Simulation summary

Q: What does PBEsol+DMFT give for NbTa₃Zr₂N₂ (P4mm) (-1.6% biaxial strain in the (001) plane)?
A: The maximum long-time d-shell magnetic moment in the paramagnetic phase is 0.052 μ_B, the largest instantaneous d-shell moment m_inst is 1.717 μ_B and the quasiparticle mass enhancement factor m*/mb is 1.014.

Q: What does PBEsol+DMFT give for vanadium(IV) selenide (VSe₂) (P6₃mc) (on the lattice of TaSe2)?
A: The maximum long-time d-shell magnetic moment in the paramagnetic phase is 0.701 μ_B, the largest instantaneous d-shell moment m_inst is 1.910 μ_B and the quasiparticle mass enhancement factor m*/mb is 1.744.

Q: What does PBEsol+DMFT give for Sn₂MoZrS₈ (C2/m)?
A: The maximum long-time d-shell magnetic moment in the paramagnetic phase is 1.153 μ_B and the largest instantaneous d-shell moment m_inst is 2.032 μ_B.

Task: estimate the PBEsol+DMFT result for titanium(III) phosphide (TiP) (I4₁md).
Answer: maximum long-time d-shell magnetic moment in the paramagnetic phase 0.236 μ_B, largest instantaneous d-shell moment m_inst 1.610 μ_B and quasiparticle mass enhancement factor m*/mb 1.218

Task: estimate the PBEsol+DMFT result for W3MoN4 (Cm).
Answer: maximum long-time d-shell magnetic moment in the paramagnetic phase 0.121 μ_B, largest instantaneous d-shell moment m_inst 1.710 μ_B and quasiparticle mass enhancement factor m*/mb 1.045

Q: What does PBEsol+DMFT give for Ni₅Fe₃ (R3̄m) (at 2.5 GPa)?
A: The maximum long-time d-shell magnetic moment in the paramagnetic phase is 2.018 μ_B and the largest instantaneous d-shell moment m_inst is 2.477 μ_B.

Q: What does PBEsol+DMFT give for chromous bromide (CrBr₂) (Cmc2₁) (remark: not the ground state)?
A: The maximum long-time d-shell magnetic moment in the paramagnetic phase is 4.001 μ_B and the largest instantaneous d-shell moment m_inst is 4.059 μ_B.

Task: estimate the PBEsol+DMFT result for CuPbAsS₄ (C2).
Answer: maximum long-time d-shell magnetic moment in the paramagnetic phase 0.044 μ_B, largest instantaneous d-shell moment m_inst 0.431 μ_B and quasiparticle mass enhancement factor m*/mb 1.004

Task: estimate the PBEsol+DMFT result for MnCd₃S₃Se (Amm2) (+2% biaxial strain in the (001) plane).
Answer: maximum long-time d-shell magnetic moment in the paramagnetic phase 4.794 μ_B and largest instantaneous d-shell moment m_inst 4.816 μ_B

Q: What does PBEsol+DMFT give for CuPdAsO (P4/nmm) (-0.75% biaxial strain in the (001) plane)?
A: The maximum long-time d-shell magnetic moment in the paramagnetic phase is 0.392 μ_B, the largest instantaneous d-shell moment m_inst is 0.863 μ_B and the quasiparticle mass enhancement factor m*/mb is 1.704.

Q: What does PBEsol+DMFT give for MnFe2Ni (P4/mmm)?
A: The maximum long-time d-shell magnetic moment in the paramagnetic phase is 1.096 μ_B, the largest instantaneous d-shell moment m_inst is 2.175 μ_B and the quasiparticle mass enhancement factor m*/mb is 2.317.

Task: estimate the PBEsol+DMFT result for Ru₅Mo (Cmmm).
Answer: maximum long-time d-shell magnetic moment in the paramagnetic phase 0.129 μ_B, largest instantaneous d-shell moment m_inst 1.767 μ_B and quasiparticle mass enhancement factor m*/mb 1.201

Task: estimate the PBEsol+DMFT result for Mn3IrRhSe8 (Cm) (at 4 GPa) (remark: not the ground state).
Answer: maximum long-time d-shell magnetic moment in the paramagnetic phase 3.577 μ_B and largest instantaneous d-shell moment m_inst 3.740 μ_B

Q: What does PBEsol+DMFT give for ZnPt₄Mn (P4/mmm) (remark: not the ground state)?
A: The maximum long-time d-shell magnetic moment in the paramagnetic phase is 3.666 μ_B and the largest instantaneous d-shell moment m_inst is 3.807 μ_B.

Q: What does PBEsol+DMFT give for epsilon-trinickel nitride (-0.5% uniaxial strain along [1-100])?
A: The maximum long-time d-shell magnetic moment in the paramagnetic phase is 0.100 μ_B, the largest instantaneous d-shell moment m_inst is 1.073 μ_B and the quasiparticle mass enhancement factor m*/mb is 1.543.

Q: What does PBEsol+DMFT give for MnPt (Pmma)?
A: The maximum long-time d-shell magnetic moment in the paramagnetic phase is 3.838 μ_B and the largest instantaneous d-shell moment m_inst is 3.956 μ_B.